Task: estimate the DFT-PBEsol result for Sr₂HfZrO₆ (P4/mmm, #123) (using the Sr₂HfTiO₆ cell parameters).
Answer: mean distance to the nearest neighbour 2.159 Å and mean distance from the Zr site to its 6 nearest neighbours 2.005 Å